Simulation summary

Crystal, Symmetry, Case, Functional, Remark, Binding energy of one added Al atom [eV]
Mo3Zn3N, Fd-3m, interstitial Al, r²SCAN, "with one Zn atom pushed out of its site, with the framework broken", -3.79
GaZr3C, "Cmcm, no. 63", Al(i), r²SCAN, "with one Ga atom pushed out of its site, with the framework broken", -2.72